{"compound": "Al4GaSb5", "space_group": "Imm2", "system": "biaxially strained by +1.5% in the (100) plane", "method": "GGA-PBEsol", "E_strain [meV atom⁻¹]": 4.354, "direction-averaged in-plane stress σip (positive for tension) [GPa]": 1.591}